formula & space group & case & functional & remark & result \\
\hline
aluminum–iron neutral-atom pair in isolation & - & lowest electronic state found, head-on collision, by centre-of-mass energy & scalar-relativistic Hartree-Fock & not checked against measurements & distance of closest approach (at 1000 eV) 0.4389 Å; distance of closest approach (at 3000 eV) 0.2899 Å \\
gaseous Co(O2CH)⁻ & - & quartet, rearranged, anion of: (formato)cobalt & B2GP-PLYP-D3(BJ)//ωB97X-D3(BJ) & the doublet is spin-contaminated, so the true gap may differ much & electronic energy of the doublet relative to the quartet 0.28 eV \\
cubic Ca$_3$Ir$_4$Si$_4$ & I$\bar{4}$3m & r2SCAN structure & r2SCAN + Boltzmann transport with a constant mean free path & this method missed its lab check; the bands' parts of the mean Hall coefficient nearly cancel, so unequal scattering could change even its sign & apparent carrier density from the size of the mean Hall coefficient at 295 K 4.92 ×10²² cm⁻³; Hall mobility at 295 K per nm of mean free path 0.380 cm²/(V s) \\
gas-phase reaction VCp2 + NH3 → VCp(NH2) + CpH & - & - & CCSD(T)//PBE0-D3(BJ) & not checked against measurements & reaction enthalpy at 298 K 192.2 kJ/mol \\
amorphous HfO$_2$ surface bearing 6.7 OH groups per nm² & - & reaction Ti(NMe2)4 → Ti(NMe2)3* + NMe2* (Ti(NMe2)4 = tetrakis(dimethylamido)titanium), 1.19 nm² cell, gas at 10 Pa & transition-state theory on optB88-vdW//r2SCAN+rVV10 & r2SCAN+rVV10 missed its lab check on sticking probabilities; a lower path may exist; includes a rearrangement of the surface; one patch of a glass that a learned potential made; with estimated vibrations & log10 of the rate constant of the reaction from the adsorbed state in s⁻¹ (250 °C) 2.9 \\
amorphous SiO$_2$ slab bearing 4.1 OH per square nanometer of surface & - & band of the O-H stretch of weakly hydrogen-bonded OH bonded to Si (one mode per cell), 1.5 nm² cell & HSE06-D3(BJ) & one small patch, and a learned potential made the glass & mean length of the stretching bonds 0.961 Å \\
AlH$_2$F adsorbed on an aluminum-terminated γ-TiAl(110) slab & - & - & r2SCAN+rVV10//rev-vdW-DF2 & the same calculation in rev-vdW-DF2 missed its lab check; a bond is so stretched that an adsorbate may be little more than its pieces; the slab's lower magnetic state isn't used & adsorption energy (negative if bound) -2.28 eV; formation energy (against Al(s), HF(g) and H2(g)) -2.61 eV \\
CO on the (110) surface of molybdenum precovered with 5.3 carbon atoms per nm² & - & 1.12 nm² cell & rev-vdW-DF2 & this method missed its lab check on clean surfaces; the surface itself rearranges; the layer has a lower arrangement that the search missed & adsorption energy (negative if bound) -2.19 eV; change in adsorption energy from the clean surface (positive if weaker) -0.21 eV \\
amorphous indium-gallium oxide (1:2 In:Ga) & - & In atom (neighbours O at 2.06, 2.07, 2.09, 2.33 and 2.40 Å; nearest metal Ga at 3.06 Å; 2.02 Å from the defect) at an O vacancy (charge +1; the missing O was bonded to 1 In and 2 Ga; nearest metals Ga at 1.8 Å, Ga at 1.9 Å, In at 2.0 Å, Ga at 3.0 Å and Ga at 3.3 Å) & HSE06 on r2SCAN geometries & not checked against measurements; a learned potential made the glass; this method's Ga and In couplings were 30 to 70% too small in two measured radicals; the isotropic part lacks core polarization; this form is never the stable one in HSE06 & isotropic ¹¹⁵In hyperfine coupling 869 MHz; principal ¹¹⁵In hyperfine value (smallest in size) 841 MHz; principal ¹¹⁵In hyperfine value (middle in size) 845 MHz; principal ¹¹⁵In hyperfine value (largest in size) 920 MHz \\
low-density amorphous InGaZnO$_4$ (5.24 g/cm³) containing one interstitial O$_2$ molecule & - & at a site beside a void where it rests at charge 0 as a triplet O2 molecule, with O bonded to no metal, and O bonded to no metal & HISS & a learned potential made the glass; not checked against measurements, and a related check on crystals missed; one site in one model; includes a lasting rearrangement of the glass & transition level below conduction band (0/-2) 1.12 eV; transition level below conduction band (0/-1) 0.88 eV; transition level below conduction band (-1/-2) 1.36 eV \\
SiGe:P (F-43m, N_P = 3.7×10²⁰ cm⁻³, 1.56% of Si sites) & - & ordered alloy, periodic array of neutral dopants, at the undoped r2SCAN lattice, no spin-orbit coupling & HSE06 on r2SCAN geometries & not checked against measurements & Fermi level above the conduction band edge (undoped host with as many electrons in jellium) 0.156 eV \\
cubic Y$_2$O$_3$ & - & $\mathrm{Hf_{Y}}$ center, on the 24d site with 6 O neighbours at a mean 2.28 Å, with the pure elements as reservoirs & HSE06 hybrid DFT & a lower state may be missing; a hybrid suits this metal reservoir poorly; not checked against measurements & formation energy with Fermi level in mid gap -0.52 eV; most stable charge with Fermi level in mid gap 1 e; formation energy with Fermi level at valence band top (charge +1) -3.35 eV \\
clean GaP(110) surface & - & reaction Te (adatom) + P (top layer) → Te (top layer) + P (adatom) (an adatom's exchange into the top layer), 1.25 nm² cell & HSE06-D3(BJ)//r2SCAN+rVV10 & not checked against measurements; a lower path may exist & activation barrier 1.99 eV; reverse barrier 1.14 eV \\
hexagonal Ru & P6$_3$/mmc & free-standing 1.07 nm thick (0001) film, 5 atomic layers, 300 K, current along [1-100] & RPBE on rescaled r2SCAN geometries & not checked against measurements & ballistic conductance per width (Fermi level shifted by -0.2 eV) 21.6 G₀/nm; ballistic conductance per width (Fermi level shifted by -0.1 eV) 23.0 G₀/nm; ballistic conductance per width (Fermi level shifted by +0.1 eV) 24.8 G₀/nm; ballistic conductance per width (Fermi level shifted by +0.2 eV) 24.6 G₀/nm \\
gas-phase dissociative electron attachment e⁻ + GeMe3F → GeMe2F + CH3⁻ & - & - & B2GP-PLYP-D3(BJ)//ωB97X-D3(BJ) & not checked against measurements & thermochemical threshold energy at 0 K 3.48 eV \\
SiClCH3(ads) → SiCH3(ads) + Cl(ads) on the Ni(111) surface & - & - & harmonic transition-state theory on RPBE//rev-vdW-DF2 & - & log10 of the forward rate constant in s⁻¹ (200 °C) 10.7; log10 of the forward rate constant in s⁻¹ (300 °C) 11.0; log10 of the forward rate constant in s⁻¹ (400 °C) 11.3; log10 of the backward rate constant in s⁻¹ (300 °C, per site at unit coverages) 8.1 \\
a free-standing (110) film of 4 cation layers cut from rutile (P42/mnm) GeO2 & - & 2×1 cell, with 2 × (O replaced by 2 F) on each face per 36 Å² cell & one-shot HSE06 on r2SCAN+rVV10 orbitals and geometries & not checked against measurements; the k-mesh can miss a band edge & electron affinity (from the bulk band edge, mean of both faces) 6.89 eV \\
aqueous cleavage of the Si-O bond of Si(CH3)3-OSi(OH)3 (a cluster model of a silylated oxide or low-k film) by H2SO4 & - & 3 further explicit waters, etchant at 1 mol/L, its parts already together, direct path with no adduct & r2SCAN-D4/SMD//B3LYP-D4 & this method missed its lab check & Gibbs energy barrier at 25 °C (largest rise from the reactants or any minimum reached first) 104.8 kJ/mol; log10 of the Eyring rate per bond in s⁻¹ (25 °C, 1 mol/L of preassociated etchant) -5.6 \\
sinoite (Si$_2$N$_2$O) & - & $\mathrm{V_{O}}$-$\mathrm{V_{Si}}$ associate, charge 0, spin 1, about C1 symmetry, nucleus: Si with 1 O at 1.63 Å and 3 N at 1.69 to 1.74 Å, 1.69 Å from the atom with the most spin, the lower in isotropic coupling's size of 2 such & PBEsol on HSE06 geometries & the ground state is unsure & net spin on the atom (in its Voronoi cell) 0.009 electrons \\
gaseous SnH3(OMe)⁺ & - & doublet, cation of: trihydrido(methoxo)tin & ωB97X-D3(BJ) & - & Sn-H distance (center to ligand) 1.679 Å; Sn-O distance 2.184 Å; smallest H-Sn-H angle 118 degrees; largest H-Sn-H angle 119 degrees; smallest H-Sn-O angle 96 degrees; largest H-Sn-O angle 98 degrees \\
gaseous MoCl4 & - & 10 Pa in 100 Pa of N2 & PBE0-D3(BJ) & not checked against measurements; a ground state's spin is unsure & log10 of the equilibrium fraction of formula units that are monomers (100 °C) 0.0; log10 of the equilibrium fraction of formula units that are monomers (200 °C) 0.0; log10 of the equilibrium fraction of formula units that are monomers (300 °C) 0.0; log10 of the equilibrium fraction of formula units that are monomers (400 °C) 0.0 \\
3C-SiC (space group F-43m) doped with 1.5×10²¹ cm⁻³ Sb occupying 3.12% of the C sites & - & periodic array of neutral dopants, at the undoped r2SCAN lattice, no spin-orbit coupling & LAK on r2SCAN geometries & the same calculation in HSE06 missed its lab check & optical effective mass (undoped host with as many electrons in rigid bands) 0.379 m_e; unscreened plasma energy (undoped host with as many electrons in rigid bands) 2.34 eV \\
oxygen dangling bond (two aluminum neighbors) with added hydrogen close to the interface of amorphous Al$_2$O$_3$ on single-layer MoS$_2$ & - & 1.2 Å into the amorphous Al2O3 from interface 1 & HSE06+D3(BJ) & one site in one model; the defect moves or rebonds away from this site; includes a wider rearrangement of the stack; its depth differs with its charge; a lower structure may be missing; not checked against measurements & binding energy (positive if bound) relative to interstitial H 6.5 Å into the amorphous Al2O3 (Fermi level at the VBM of monolayer MoS2) 0.09 eV \\
Ge(001)-(2×1):Cl & - & reaction H2(g) + Cl* → H* + HCl(g) (exchange with a surface group; the two bonds swap partners) at a surface Ge atom, 2.56 nm² cell & ωB97M-V//r2SCAN+rVV10 & not checked against measurements & activation barrier (from the adsorbed state) 1.77 eV; transition-state energy (relative to the separated reactants) 1.73 eV; reverse barrier (from the adsorbed products) 1.42 eV \\